DFT results

chalcopyrite ZnSnN2 in I-42d, (101) surface, ending in half a plane of N over Zn, N and Sn, from the bulk band edges
functional: DFT (r2SCAN)
ionization potential: 6.09 eV

cubic ZrAuIn in F-43m, germanium-on-indium substitution (Ge_In)
functional: r2SCAN with HSE06 band edges
donor level (+/0) above Ev: 0.67 eV
donor level (+/0) below Ec: 0.01 eV

cubic Ga3AlP4 in P-43m, aluminum diffusion via vacancies, ion charge: 3, path: the easiest
functional: HSE06 on a learned potential's paths
migration energy for hops restricted to the diffusing species' own sites: 3.67 eV

triclinic Ga27As26N in P1, nitrogen self-interstitial (N_i), at the allowed chemical potentials that minimize its formation energy
functional: r2SCAN with HSE06 band edges
formation energy (EF = Eg/2): 2.81 eV

Cd0.75Zn0.25Se in P63mc, statistically disordered mixed crystal
functional: r2SCAN+rVV10
mean nearest-neighbor Cd–Se bond distance: 2.64 Å
mean nearest-neighbor Zn–Se bond distance: 2.47 Å

I-Cu2WS4 in I-42m, W on S's site, in the growth that favours it most
functional: r2SCAN+rVV10 with HSE06 band edges
remark: further charges may be stable
formation energy (EF = Eg/2): 7.57 eV

trigonal Bi4SnTe7 (0001) surface in P-3m1, Te-terminated, with Bi, Te and Bi beneath, from the bulk band edges
functional: r2SCAN+rVV10
ionization potential: 5.11 eV

tetragonal CaBiS2F (112) surface in P4/nmm, CaS-terminated, with Bi beneath, from the bulk band edges
functional: r2SCAN+rVV10
ionization potential: 4.74 eV

Lu5GaS9 in P-1, Ga on S's site, site 2i at 0.35 0.68 0.28, in the growth that favours it most
functional: r2SCAN with HSE06 band edges
formation energy in the +3 charge state with the Fermi level at the valence band maximum: -0.35 eV
formation energy in the +2 charge state with the Fermi level at the valence band maximum: 0.60 eV
formation energy in the +1 charge state with the Fermi level at the valence band maximum: 1.91 eV
formation energy in the -1 charge state with the Fermi level at the valence band maximum: 6.66 eV
formation energy in the -2 charge state with the Fermi level at the valence band maximum: 9.97 eV

monoclinic HfZrO4 in Pc, aluminum-on-zirconium substitution next to a gallium-on-hafnium substitution (Al_Zr–Ga_Hf), ordered alloy
functional: hybrid DFT (HSE06)
remark: the host may rearrange around Al_Zr–Ga_Hf(0)
E_bind for neutral defects (isolated defects minus complex): 1.05 eV

triclinic GaPSeS3 in P1, selenium antisite on the gallium site (Se_Ga)
functional: DD-RSH-CAM
acceptor level (0/-) above Ev: 1.63 eV
acceptor level (0/-) below Ec: 2.04 eV

InP, interstitial copper diffusion, zinc-blende, 1+ charge state
functional: RPA+ on HSE06's orbitals
3D migration barrier: 0.66 eV

orthorhombic SnO in Cmce
functional: r2SCAN+rVV10
single-layer electron affinity: 3.06 eV
geometric thickness of one layer (without vdW radii): 2.77 Å
layer-to-layer distance in the crystal: 6.07 Å
closest atomic contact between neighboring layers: 3.98 Å

wurtzite AlN in P63mc, beryllium-on-aluminum substitution next to a calcium-on-aluminum substitution (Be_Al–Ca_Al)
functional: DFT (r2SCAN)
remark: the host may rearrange around Be_Al–Ca_Al(+1)
donor level (+/0) above Ev: -0.06 eV

beta-Si3N4 in P63/m, boron-on-silicon substitution (B_Si)
functional: DFT (r2SCAN)
acceptor level (0/-) above Ev: 0.34 eV

orthorhombic PbIn2S4 (001) surface in Pnma, S-terminated, with PbS beneath, from the bulk band edges
functional: DFT (r2SCAN)
electron affinity: 4.39 eV

Y2B5 in P21/c, B and Y on each other's sites, charge: 0
functional: DFT (r2SCAN)
remark: ends as another defect, in which an exchanged atom lies far from the site that it was given
formation energy of a pair of neighbouring anti-site defects: 8.14 eV

magnesite (MgCO3) in R-3c, magnesium self-interstitial (Mg_i), at the allowed chemical potentials that minimize its formation energy
functional: r2SCAN with HSE06 band edges
remark: further charges may be stable
formation energy (EF = Eg/2): 5.34 eV

Fe5SiB2 in I4/mcm, (101) surface, ending in Si over Fe
functional: DFT (r2SCAN)
work function φ: 4.70 eV

CsNaTiO3 in Cmcm, Ti on Na's site, in the growth that favours it most
functional: r2SCAN with HSE06 band edges
formation energy in the +3 charge state with the Fermi level at the valence band maximum: -8.93 eV
formation energy in the +2 charge state with the Fermi level at the valence band maximum: -5.83 eV
formation energy in the +1 charge state with the Fermi level at the valence band maximum: -1.97 eV
formation energy in the 0 charge state with the Fermi level at the valence band maximum: 2.37 eV
formation energy in the -1 charge state with the Fermi level at the valence band maximum: 7.11 eV

hexagonal YFeCo3B (10-11) surface in P6/mmm, terminated by a half layer of Y, with Fe beneath
functional: DFT (r2SCAN)
work function φ: 3.61 eV

defect chalcopyrite ZnGa2Se4, nitrogen-on-selenium substitution (N_Se)
functional: r2SCAN with HSE06 band edges
remark: further charges may be stable
acceptor level (0/-) above Ev: 0.85 eV
acceptor level (0/-) below Ec: 1.66 eV

cubic GaP, cadmium-on-gallium substitution next to a cadmium-on-gallium substitution (Cd_Ga–Cd_Ga)
functional: hybrid DFT (HSE06)
double acceptor level (-/2-) above Ev: 0.59 eV
double acceptor level (-/2-) below Ec: 1.65 eV

Mg3TeSe2 in Cc, Li on Mg's site, site 4a at 0.03 0.24 0.5
functional: r2SCAN+rVV10 with HSE06 band edges
remark: further charges may be stable
acceptor level (0/-) above Ev: 1.10 eV
acceptor level (0/-) below Ec: 2.14 eV